DFT results

DFT-r2SCAN gives trigonal Al1 Co2 (P-3m1) a volume per atom of 11.5 Å³/atom. DFT (LDA) predicts that hexagonal Mo1 S4 Ti1 (P-6m2) (pressure: 6 GPa) has a volume per atom of 15.9 Å³/atom.